Calculations on the (010) surface of aluminum niobium oxide AlNbO₄ [Pbcn] (16.9-Å-thick slab) with r2SCAN+D3(BJ) yield a surface energy γ of 1.49 J m⁻².